[HISS] monoclinic hafnia (space group P21/c, monoclinic), Re_Hf, net spin 1 μB at charge +2 and 2 μB at charge +1: mass-weighted displacement ΔQ between the charge states (+2/+1) = 2.07 amu^½ Å, largest displacement of an atom between the charge states (+2/+1) = 0.10 Å
[PBE0-D3(BJ)//ωB97X-D3(BJ)] gas-phase ion-pair dissociation e⁻ + AsOBr → AsO⁺ + Br⁻ + e⁻ (remark: not checked against measurements): thermochemical threshold energy at 0 K = 8.16 eV
[RPBE] Cu substituting for Ru at the Σ3 (112)[1-10] symmetric tilt grain boundary in RuAl with the CsCl structure, one solute atom per 0.87 nm² (remark: not checked against measurements): segregation energy from a substitutional site in bulk RuAl (negative if bound) (most stable site) = -0.13 eV
[r²SCAN] amorphous InZnO_x (In/Zn = 1/2), Zn atom (bonded to 5 O; to 4 O without the defect; 3.62 Å from the defect) at an O vacancy (charge 0; the missing O was bonded to 2 In and 3 Zn; nearest metals Zn at 2.0 Å, In at 2.0 Å, Zn at 2.1 Å, In at 2.2 Å and Zn at 2.5 Å) (remark: not checked against measurements; a learned potential made the glass; it may ionize in a larger cell; with the core hole its sign may differ): initial-state Zn 1s binding-energy shift (relative to its element's mean in the defect-free film) = -0.16 eV, initial-state Zn 1s binding-energy shift (relative to the same atom without the defect) = 0.00 eV
[PBE0-D3(BJ) on r2SCAN+rVV10 geometries] amorphous SiO2 (OH/Si = 1/6, modeled as Si36O75H6), one triplet O2 molecule, at one cell's bottleneck, in a ring of 10 Si and 10 O atoms, centred 2.28 Å from the nearest atom of the undisturbed glass, closest contact O to O 2.58 Å (remark: not checked against measurements; the glass is a bond-switching model; the search can miss sites where the gas takes an electron or reacts): barrier to permeation (highest point of the easiest path through the glass, relative to the free gas) = 0.36 eV, barrier to diffusion (highest point of the easiest path through the glass, relative to the lowest site) = 0.55 eV
[ωB97X-D3(BJ)] gaseous SiHMe, name: hydrido(methyl)silicon: Hirshfeld charge on the Si atom = 0.21 e, Hirshfeld charge on the lone H on the central Si = -0.11 e, Hirshfeld charge on the methyl ligand = -0.11 e
[r2SCAN + SOC] HfOsSi (space group P-62m), r2SCAN structure: ballistic conductance per area (across the (0001) plane) = 0.816 ×10¹⁵ S/m², ballistic conductance per area (across the (10-10) plane) = 0.246 ×10¹⁵ S/m², ballistic conductance per area (across the (11-20) plane) = 0.245 ×10¹⁵ S/m², ballistic conductance per area (across the (10-11) plane) = 0.711 ×10¹⁵ S/m²
[r2SCAN-D4//PBE0-D3(BJ)] gas-phase reaction Ga(tBu)Cl2 → GaCl2 + tBu (remark: not checked against measurements): bond dissociation enthalpy at 298 K = 242.3 kJ/mol
[r²SCAN] amorphous mixed oxide of indium, gallium and zinc in the atomic proportions 3:1:1, O atom (bonded to 1 In and 2 Ga; 3.74 Å from the defect) at interstitial H (charge -1; as H on metal; nearest metals In at 1.8 Å, Ga at 1.9 Å, In at 2.8 Å, In at 3.0 Å and In at 3.2 Å) (remark: such values missed their lab check; a learned potential made the glass; usually not the lowest form at this charge): quadrupole coupling C_Q of ¹⁷O = 5.10 MHz, field-gradient asymmetry η = 0.35
[GGA-PBEsol] molybdenum (Mo) (space group Im-3m, cubic), Cl interstitial at the 1/2⟨111⟩ edge dislocation, Burgers vector 1/2⟨111⟩, line along ⟨112⟩, glide plane (110), one defect per 7.7 Å of line: distance from Cl to its nearest atom (at the core) = 2.28 Å, Löwdin charge of Cl (at the core) = 0.29 e, distance of its best site from the core's centre = 1.5 Å, excess Voronoi volume of its best site in the clean core = 6.9 %
[r²SCAN] beta-Si3N4 (space group P63/m), B on Si's site, charge -1, Cs symmetry, local vibrational mode: the 2nd highest of 3, mostly of atoms other than the defect's B, in a phonon gap: share of the mode's kinetic energy (on an N 1.63 Å from the defect's B, the higher in share of 2 such) = 0.18, share of the mode's kinetic energy (on an N 1.63 Å from the defect's B, the lower in share of 2 such) = 0.17, share of the mode's kinetic energy (on an N 1.60 Å from the defect's B) = 0.14, share of the mode's kinetic energy (on a nearby Si, the highest in share of 5 such) = 0.08, share of the mode's kinetic energy (on an N 1.62 Å from the defect's B) = 0.07, share of the mode's kinetic energy (on a nearby Si, the 2nd highest in share of 5 such) = 0.07
[GGA-PBEsol] zinc-blende aluminum phosphide (space group F-43m, cubic), B_P, charge -2: distance from B to Al (the 4 nearest Al) = 2.06 Å, stretching force constant between B and Al (the 4 nearest Al) = 8.6 eV/Å²
[r²SCAN] amorphous mixed oxide of indium, gallium and zinc in the atomic proportions 4:2:3, Zn atom (bonded to 3 O; to 4 O without the defect; 1.63 Å from the defect) at an O vacancy (charge 0; the missing O was bonded to 1 In, 1 Ga and 1 Zn; nearest metals Ga at 1.5 Å, Zn at 1.6 Å, In at 2.1 Å, In at 3.2 Å and In at 3.4 Å) (remark: such values missed their lab check; a learned potential made the glass): quadrupole coupling C_Q of ⁶⁷Zn = 22.8 MHz, field-gradient asymmetry η = 0.45
[LAK on r2SCAN geometries] amorphous InZnO_x (In/Zn = 1/1), Zn atom (bonded to 4 O at 1.93 to 2.07 Å), defect-free, quenched sample 1 (remark: such values missed their lab check; a learned potential made the glass): quadrupole coupling C_Q of ⁶⁷Zn = 38.9 MHz
[r²SCAN] amorphous In-Ga-Zn oxide (In:Ga:Zn = 4:1:1), In atom (bonded to 5 O; 3.89 Å from the defect) at an O vacancy (charge 0; the missing O was bonded to 1 In, 1 Ga and 2 Zn; nearest metals Ga at 1.6 Å, In at 1.7 Å, Zn at 2.4 Å, Zn at 2.5 Å and Zn at 3.5 Å) (remark: such values missed their lab check, which had only other elements; a learned potential made the glass; the sign means little, as η is near 1): quadrupole coupling C_Q of ¹¹⁵In = -235 MHz, field-gradient asymmetry η = 0.97
[scalar-relativistic Hartree-Fock] vanadium–antimony neutral-atom pair in isolation, lowest electronic state found, head-on collision, by centre-of-mass energy (remark: not checked against measurements): distance of closest approach (at 1 eV) = 2.270 Å, distance of closest approach (at 3 eV) = 2.063 Å, distance of closest approach (at 10 eV) = 1.755 Å, distance of closest approach (at 30 eV) = 1.451 Å, distance of closest approach (at 100 eV) = 1.141 Å, distance of closest approach (at 300 eV) = 0.861 Å
[r²SCAN] amorphous Ga2O3, Ga atom (bonded to 5 O; 2.60 Å from the defect) at interstitial H (charge +1; as a hydroxyl; nearest metals Ga at 2.4 Å, Ga at 2.6 Å, Ga at 2.6 Å, Ga at 3.1 Å and Ga at 3.4 Å) (remark: such values missed their lab check; a learned potential made the glass; includes a lasting rearrangement of the glass): quadrupole coupling C_Q of ⁷¹Ga = -21.1 MHz, field-gradient asymmetry η = 0.44
[r2SCAN ΔSCF on r2SCAN+rVV10 geometries] GaN(0001), with OH on three in four of the top Ga atoms and H2O on the rest, Cl atom (in Cl3Hf; bonded to Hf; accepting an H bond from O; one of 3 alike) of the adsorbed product of the step O-H* + HfCl4 → O-HfCl3* + HCl, coverage 0.95 per nm² (remark: its lab check passed, but had no case like this; the slab has an unscreened polarization field; the surface is metastable, as it has a lower form; the slab's own field lowers the top's lines by roughly 0.2 eV against the substrate's; the product may have lower forms): core-level Cl 2p3/2 binding energy (from the vacuum level of the adsorbate-free surface, calibrated to one measured line) = 203.38 eV
[PBEsol with a finer k-mesh on r2SCAN+rVV10 geometries] short-circuited Pt/BaTiO3/Pt heterostructure (tetragonal P4mm film, all layers (001)-oriented), 16 cation planes thick, ending in TiO2 below and BaO above, fcc Pt strained to fit the film, abrupt single-domain model, polarized toward the top interface (remark: the same calculation in HSE06 missed its lab check): electron barrier (interface that the polarization points away from) = 0.32 eV, electron barrier (interface that the polarization points toward) = 0.85 eV, hole barrier (interface that the polarization points away from) = 1.52 eV, hole barrier (interface that the polarization points toward) = 0.99 eV
[r2SCAN ΔSCF on r2SCAN+rVV10 geometries] adsorbate-free Ru(0001), N atom (bonded to 2 C and Mo) of intact adsorbed Mo(NMe2)4, coverage 0.99 per nm² (remark: not checked against measurements): initial-state part of the N 1s shift (relative to N bonded to 2 C and Mo in gaseous Mo(NMe2)4, after adding the adsorbate-free surface's work function) = 1.73 eV
[RPBE//rev-vdW-DF2] Ti(CH3)F3 on the Al-terminated (110) surface of Al3Ti (remark: the same calculation in rev-vdW-DF2 missed its lab check): formation energy (against Ti(s), CH4(g), HF(g) and H2(g)) = -4.60 eV
[r2SCAN+rVV10] Bi_6 on clean tetragonal W2N(001) (β-Mo2N structure), lowest form found, unreacted with the surface (remark: this method missed its lab check; a larger cell may hold a lower, longer shape; the program warned about an electronic state; the slab's magnetism may be an artefact; the surface is metastable, as it has a lower form): binding energy per atom against isolated adatoms (positive if bound) = -0.48 eV, energy to detach one atom as an isolated adatom = -0.33 eV, binding energy per atom against free atoms (positive if bound) = 4.10 eV, energy to split into adsorbed clusters of 3 and 3 atoms = 0.59 eV
[RPBE ΔSCF on r2SCAN+rVV10 geometries] bare Rh(111), Si atom (in SiH; bonded to H, and to 3 Rh of the surface) of reacted SiH3 (split into SiH (on Rh) and 2 × H (on Rh)), coverage 1.01 per nm² (remark: not checked against measurements; other products may be lower): core-level Si 2p3/2 binding-energy shift (relative to Si bonded to 4 H in gaseous SiH4, after adding the adsorbate-free surface's work function) = -3.00 eV
[a collision-limit estimate on r2SCAN-D4//PBE0-D3(BJ)] gas-phase reaction RhCp(vtms)(CO) → RhCp(vtms) + CO, vtms: vinyltrimethylsilane (remark: not checked against measurements): log10 of an upper bound on the high-pressure rate constant in s⁻¹ (200 °C) = -4.1, log10 of an upper bound on the high-pressure rate constant in s⁻¹ (300 °C) = -0.3, log10 of an upper bound on the high-pressure rate constant in s⁻¹ (400 °C) = 2.4